First-principles data

With r²SCAN, we obtain for W Σ7 (321)[-111] symmetric tilt GB (bcc) containing P (0.94 nm² per solute atom) (remark: not checked against measurements) a surface binding energy of the solute relative to a substitutional site in bulk W, negative for binding, at the most stable site on either fracture surface of -4.01 eV.

Calculations on the elementary step MoO(NH)* → MoON* + H* on β-Mo2N(001) (Mo/N termination) with RPBE//rev-vdW-DF2 yield a barrier height from the adsorbed reactant to the transition state of 1.64 eV.

Calculations on Pca2₁ Hf0.5Zr0.5O2 with 6.25% Al on cation sites, compensated by vacancies on 1.56% of O sites (lattice-matched to the polar phase's (111) plane under -1% biaxial strain, own minimum-energy orientation, cation disorder from a single Hf15Zr15Al2O63 SQS) with r²SCAN+rVV10 (remark: not checked against measurements) yield a pseudocubic short-axis length of 5.012 Å, a middle pseudocubic lattice parameter of 5.029 Å and a longest pseudocubic lattice constant of 5.221 Å.

With optB88-vdW//r²SCAN+rVV10, we obtain for the reaction Ru(tmm)(CO)3 → Ru(tmm)(CO)2* + CO* (Ru(tmm)(CO)3 = tricarbonyl(trimethylenemethane)ruthenium) at a full inhibitor layer of 3-hexyne (bound by hexyne → C6H9* + ½ H2; 3.2 per nm²), less one molecule per cell, on bare Ru(0001) (1.57 nm² cell) (remark: not checked against measurements; the inhibitors move aside, over an unknown barrier) a ΔE, separated reactants → adsorbed products of -1.60 eV.

Calculations on a free-standing (001) slab of tetragonal (P42/nmc) HfO2 with 6 cation layers (hkl in the 3.6 × 3.6 × 5.2 Å cell setting, 4 H2O/25 Å² adsorbed on each face) with PBEsol on r²SCAN+rVV10 geometries (remark: the same calculation in r2SCAN+rVV10 missed its lab check; the film left that phase as it relaxed, and what it became depends on the search) yield an adsorption energy per H2O relative to the bare film (negative if favorable) of -1.120 eV.

Calculations on interstitial O in amorphous In-Ga-Zn oxide (In:Ga:Zn = 3:2:1) (charge -1, with O bonded to In at 2.08 Å, In at 2.16 Å, In at 2.25 Å) with r²SCAN (remark: a learned potential made the glass) yield a Bader charge on that O atom of -1.02 e.

With r²SCAN, we obtain for As on Ga's site near the interface of Al2O3 on As-terminated In0.5Ga0.5As(001) (8.4 Å into the In0.5Ga0.5As from interface 2, the lower As-terminated (001) face of In0.5Ga0.5As against Al2O3, at a site bonded to 4 As) (remark: one site in one model; the same calculation in HSE06 missed its lab check) an effective correlation energy U (negative for negative-U behavior), charge state +1 of 0.29 eV.

With harmonic transition-state theory on r²SCAN+rVV10//rev-vdW-DF2, we obtain for H loss from cyclo[C(CHCH3)CCHCHCH]* to the surface, giving cyclo[C(CCH3)CCHCHCH]* + H*, on Ni/Si-terminated NiSi(111) (remark: the same calculation in rev-vdW-DF2 missed its lab check on barriers) a log10 of the forward rate constant in s⁻¹ at 200 °C of 2.1, a log10 of the forward rate constant in s⁻¹ at 300 °C of 4.2, a log10 of the forward rate constant in s⁻¹ at 400 °C of 5.7 and a log10 of the reverse rate constant in s⁻¹ at 300 °C, per site at unit coverages of 4.5.

With LAK on r²SCAN geometries, we obtain for an In atom (bonded to 5 O at 2.07 to 2.25 Å) in amorphous indium-gallium oxide (1:2 In:Ga) (defect-free, melt-quenched sample 2) (remark: such values missed their lab check, which had only other elements; a learned potential made the glass) an indium-115 quadrupolar coupling C_Q of -261 MHz.

Calculations on the gas-phase dissociative electron attachment e⁻ + ZnH(OtBu) → Zn(OtBu)⁻ + H with r²SCAN-D4//ωB97X-D3(BJ) (remark: not checked against measurements) yield a 0 K thermochemical threshold energy of 1.76 eV.

Calculations on the gas-phase reaction Zr(MeCp)H3 → Zr(MeCp)H2 + H with CCSD(T)//PBE0-D3(BJ) (remark: not checked against measurements) yield a BDE at 298 K of 311.3 kJ/mol.

With one-shot HSE06 on r²SCAN+rVV10 orbitals and geometries, we obtain for a free-standing fluorite-type CeO2 (Fm-3m) nanosheet with (111) faces and 5 cation layers (H2O uptake: 7 per 51 Å² per face) (remark: not checked against measurements; some molecules are loosely bound and turn easily; sensitive to the arrangement of H; one-shot gaps come out too wide in this compound; the k-mesh can miss a band edge) an average bulk-based EA of the two surfaces of 2.10 eV.